Calculated properties

Calculations on ordered Hf$_{0.5}$Zr$_{0.5}$O$_{2}$ (Cmmm) (+1% biaxial strain in the (001) plane) with DFT (PBEsol) (remark: doubtful) yield a CBM effective mass of 0.85 m_e.